A neutral Mo vacancy (site 3 of 4) in Mo4SSe5Te2 in P3m1 (36-atom cell) was studied in r²SCAN+D3(BJ), where its mean outward NN displacement Δr around the defect equals 0.054 Å and its displacement d_max of the most displaced host atom equals 0.077 Å. A neutral aluminum vacancy in cubic Co₇Al in Fm3̄m (32-atom cell) was studied in DFT-r2SCAN, where its mean outward NN displacement Δr around the defect equals -0.072 Å and its displacement d_max of the most displaced host atom equals 0.072 Å. Within r²SCAN+rVV10, a neutral Mo vacancy (next to 2 S) in WMo3S4Te4 in Pmm2 (24-atom cell) is found to have a mean outward NN displacement Δr around the defect of 0.072 Å and a displacement d_max of the most displaced host atom of 0.156 Å. A neutral In-on-Au antisite in AuCuIn2Sn4 in P3m1 (32-atom cell) was studied in DFT-PBEsol, where its mean outward NN displacement Δr around the defect equals 0.181 Å. A neutral P vacancy in Ba2AuP in R-3m (28-atom cell) was studied in DFT-r2SCAN, where its mean outward NN displacement Δr around the defect equals 0.201 Å and its displacement d_max of the most displaced host atom equals 0.201 Å. A neutral sulfur-on-arsenic antisite (next to 3 Se) in triclinic As₂SSe₂ in P1̄ (50-atom cell) was studied in rVV10, where its mean outward NN displacement Δr around the defect equals -0.150 Å and its displacement d_max of the most displaced host atom equals 2.146 Å. Within DFT-r2SCAN, a neutral palladium-on-lanthanum antisite (12-fold site) in tetragonal La₂Pd₅Ge₂ in P4/mmm (36-atom cell) is found to have a mean outward NN displacement Δr around the defect of -0.122 Å and a displacement d_max of the most displaced host atom of 0.158 Å. Within DFT-HSE06, a neutral oxygen vacancy in rhombohedral MgSnC₂O₆ in R3̄ (40-atom cell) is found to have a mean outward NN displacement Δr around the defect of -0.145 Å and a displacement d_max of the most displaced host atom of 0.480 Å. A neutral tungsten vacancy in monoclinic NbWCrN₃ in Cm (24-atom cell) was studied in DFT-PBEsol, where its mean outward NN displacement Δr around the defect equals 0.115 Å and its displacement d_max of the most displaced host atom equals 0.620 Å. Within DFT-r2SCAN, a neutral phosphorus vacancy (site 4 of 5) in rhombohedral In₇P₅Sb₂ in R3m (42-atom cell) is found to have a mean outward NN displacement Δr around the defect of -0.282 Å and a displacement d_max of the most displaced host atom of 0.467 Å. A neutral gallium-on-aluminum antisite in tetragonal ZrGa₂Al in I4̄m2 (36-atom cell) was studied in DFT-r2SCAN, where its mean outward NN displacement Δr around the defect equals 0.012 Å and its displacement d_max of the most displaced host atom equals 0.050 Å. A neutral palladium vacancy (site 1 of 2) in tetragonal FePd₃ in I4/mmm (32-atom cell) was studied in DFT-PBEsol, where its mean outward NN displacement Δr around the defect equals -0.045 Å and its displacement d_max of the most displaced host atom equals 0.067 Å.